Simulation summary

Compound  Space group  Functional  HSE06 separation of the Weyl nodes closest to the Fermi level [Å⁻¹]  Common logarithm of the number of conduction electrons per cubic centimetre at room temperature at the HSE06 level
ordered GaSb0.75As0.25  P-43m  HSE06 with spin-orbit coupling  0.00  16.4